Calculated properties

Formula  Case  Method  Remark  Result
rutile TiO2 with 1 Ga for Ti and 1 Cl for O in 16 formula units  lowest arrangement found, stress-free, space group Cm, the ideal rutile cell's axes a ≤ b  PBEsol on r2SCAN+rVV10 geometries  not checked against measurements; the rutile cell can't hold a distortion that may lower it  mean O Born charge Z* parallel to a -2.85 e; mean Born effective charge Z*bb of O -2.85 e; average Born effective charge of O along the c axis -3.58 e; mean Cl Born charge Z* parallel to a -1.29 e; mean Born effective charge Z*bb of Cl -1.29 e; average Born effective charge of Cl along the c axis -1.46 e
Ca5Ti4O13 member of the Ruddlesden-Popper homologous series  Cmc21 symmetry, no applied stress, a ≤ b in the frame of the ideal RP cell  PBEsol on r2SCAN+rVV10 geometries  not checked against measurements  mean O Born charge Z* parallel to a -3.03 e; mean Born effective charge Z*bb of O -3.03 e; average Born effective charge of O along the c axis -2.91 e